Computed values

compound; system; method; result
gallium nitride (GaN); B–As complex (B_Ga–As_N), charge state +1, Cs symmetry; PBEsol at r2SCAN's lattice; mean B–N distance (defect B to 3 N neighbours) 1.583 Å
aluminum nitride (AlN); O–B complex (O_N–B_Al), charge state 0, Cs symmetry; PBEsol at r2SCAN's lattice; "mean B–N distance (defect B to 3 N neighbours) 1.583 Å; mean O–Al distance (defect O to 3 Al neighbours) 1.829 Å"